Compound & System & Theory & Remark & C_Q(¹¹⁵In) [MHz] \\
\hline
In-Zn-O in the amorphous phase (In:Zn at. ratio 5:1) & In atom (bonded to 5 O; 3.19 Å from the defect) (the higher in coupling of 2 such) at interstitial H (charge +1; as a hydroxyl; nearest metals In at 2.5 Å, In at 2.6 Å, In at 2.7 Å, In at 2.8 Å and In at 3.2 Å) & LAK on r2SCAN geometries & such values missed their lab check, which had only other elements; a learned potential made the glass & 294 \\